Simulation summary

r²SCAN run on Ti6NbRh5 (Immm) finished: states at the Fermi level = 0.59 per eV per atom
r²SCAN+U run on BaMoO3 (Cm) finished: hole mass (at 13° from the normal to the ab plane) = 0.68 m_e, hole mass (along b) = 5.1 m_e
r²SCAN run on La5Sn3N (C2/m) finished: resistivity times mean free path along worst axis = 211 ×10⁻¹⁶ Ω m²
r²SCAN run on BaMgGa2 (P2_1/m) finished: energy of formation = -0.4 eV per atom
r²SCAN shifted to the HSE06 gap run on Ca2LaVN4 (Pmn2_1) finished: onset of direct absorption at 1 per μm = 3.16 eV, computed onset above band gap = 0.39 eV, onset of direct absorption at 10 per μm = 3.51 eV, direct absorption at 589 nm = 0.00 per μm, efficiency of an ideal solar cell 0.5 μm thick by direct absorption = 2.8 %
r²SCAN run on Ca2Pd4GeSb3 (P-4m2) finished: quadrupole coupling size (Ge) = 41.7 MHz, highest NQR line (Ge) = 6.95 MHz
r²SCAN+rVV10 shifted to the HSE06 gap run on C26H30Cu2N4O10 (P-1) finished: refractive index at 589 nm (at 26° from b) = 1.54, refractive index at 589 nm (at 27° from a) = 1.71, refractive index at 589 nm (at 40° from c) = 1.72
r²SCAN run on CeGdCu2O2S2 (P4mm) finished: magnetisation = 0.55 T
r²SCAN run on NbZn2Ga (P4/mmm) finished: nearest neighbours (Nb–Ga) = 2.74 Å, nearest neighbours (Zn–Zn) = 2.74 Å
r²SCAN shifted to the HSE06 gap run on RbTcO3 (P-1) finished: computed onset above band gap = 0.21 eV, onset of direct absorption at 10 per μm = 2.77 eV, direct absorption at 589 nm = 0.00 per μm, efficiency of an ideal solar cell 0.5 μm thick by direct absorption = 6.7 %
HSE06 run on K4MnBr6 (R-3c) finished: sizes of the largest moments within atomic spheres (Mn) = 4.58 μB
HSE06 run on Sr2EuV2O8 (R-3m) finished: computed band gap = 1.6 eV
r²SCAN+rVV10 run on Tl3Er3US8 (R-3m) finished: net moment without 4f moments = 2 μB per formula unit, magnetisation without 4f moments = 0.058 T
r²SCAN run on TiNb2C2 (C2/c) finished: colour CIELAB (L*) = 77, colour CIELAB (a*) = -2, colour CIELAB (b*) = 10, colour CIELAB (C*) = 10
r²SCAN run on Co2Ir (Cmcm) finished: states at the Fermi level per eV per atom of its element (Co 3d) = 0.85, states at the Fermi level per eV per atom of its element (Ir 5d) = 0.66
r²SCAN run on MgTiCu4Al2 (P4/mmm) finished: interband ε2 (0.5 eV) = 21, interband ε2 (0.75 eV) = 28, interband ε2 (1 eV) = 27, interband ε2 (1.25 eV) = 27, interband ε2 (1.5 eV) = 24, interband ε2 (2 eV) = 17